Simulation summary

With RPBE//r2SCAN+rVV10, we obtain for the reaction SiH2Cl2(g) → SiHCl2* + H* (dissociative adsorption) at two neighbouring top atoms (bare Si and bare Si) on hydrogen-passivated silicon (111) surface outside the reaction site (surface supercell of 1.15 nm²) (remark: r2SCAN+rVV10 missed its lab check on barriers) an activation barrier (from the adsorbed state) of 0.12 eV, a transition-state energy (relative to the separated reactants) of 0.29 eV, a reverse barrier of 2.15 eV and an overall barrier (largest rise from any state to a later one) of 0.29 eV.
Calculations on the reaction O-AlMe(OiPr)* + H → O-Al(OiPr)* + CH4 (ligand's removal by a hydrogen atom; following O-H* + AlMe2(OiPr) → O-AlMe(OiPr)* + CH4; the grafted Al is bonded to one O and one OH of the surface) on α-cristobalite SiO2(101) with 4.9 single silanols per nm² (1.63 nm² cell) with r2SCAN+rVV10 (remark: not checked against measurements) yield an activation barrier (from the adsorbed state) of 0.72 eV, a transition-state energy (relative to the separated reactants) of 0.66 eV, a reverse barrier (from the adsorbed products) of 1.79 eV and an overall barrier (largest rise from any state to a later one, desorption included) of 0.72 eV.